Simulation summary

Ba4As2IBr in P2/m, No. 10 | r2SCAN with spin–orbit coupling | valence spin splitting: 0.00 meV | valence spin splitting coefficient α: 0.00 eV Å | conduction spin splitting: 0.00 meV | conduction spin splitting coefficient α: 0.00 eV Å